First-principles data

At the revM06 level, Ga2Te2S3 in C2/m, No. 12 (remark: doubtful: it includes the strain energy of another functional's geometry) shows a formation energy referenced to the C2/m phases of Ga2Te5 and Ga2S5 of 6.200 meV/atom. At the r2SCAN level, a neutral Li interstitial in Na2Te3Mo3O16 in C2 (24-atom cell) (remark: doubtful: the result may have an error that comes from the set-up or the analysis) shows a maximum site-projected spin moment of 0.325 μB. At the HSE06 level, germanium-site bismuth in SrMg6Ge2 in P4/mmm, No. 123 (substituted fraction x = 1/8) shows a DOS within ~0.4 eV of E_F of 0.289 states/eV per atom. At the PBEsol level, Hg2Zn3CdS2Se4 in P1, No. 1 (remark: doubtful: it relaxed to a cell whose proportions differ from the given one's by over 8%) shows a cell volume per atom of 24.1 Å^3/atom. At the TM level, a neutral Y vacancy in YTaN2O in Pmc21 (40-atom cell) shows a net spin magnetic moment per cell of 3 μB and a maximum site-projected spin moment of 0.452 μB. At the r2SCAN+SOC level, In substituting for Si (site 2 of 3) in BaSi6 in Cmcm (1 in 36) shows a substitution energy E_sub of 0.08 eV. At the HSE06 level, a neutral interstitial hydrogen atom in Ba4SrAu2O8 in I4/mmm, No. 139 (60-atom host supercell) shows a calculated widest band gap in the vicinity of the Fermi level of 2.940 eV and a calculated energy separation between the highest filled and lowest empty states of 0.000 eV. At the PET-OMAD-S (machine-learned potential) level, Ca3ZnIn4N4 in I4mm (remark: doubtful: the cell and its end members may not have kept one structure) shows a formation energy referenced to the P4/nmm phases of CaInN and ZnInN of 57.80 meV/atom. According to r2SCAN+SOC, sulfur-site chlorine (site 5 of 5) in Sn4S5SeTe2 in Pm, No. 6 (substituted fraction x = 1/10) has a DOS within ~0.4 eV of E_F of 0.242 states/eV per atom. According to BEEF-vdW, LaNi4Au in P-6m2, No. 187 has a DOS within ~0.4 eV of E_F of 0.988 states/eV per atom, a spin polarisation in the vicinity of the Fermi level of -23.90 % and a maximum site-projected spin moment of 0.229 μB. At the PBEsol level, MgHg2Te3 in Cc, No. 9 (remark: without LO-TO splitting) shows a top zone-centre optical mode of 250 cm^-1. According to SevenNet-l3i5 (machine-learned potential), the CdZn2S2Te(11-20) surface in P3m1, No. 156 (film thickness 8.1 Å) has a γ_surf of 0.23 J m⁻².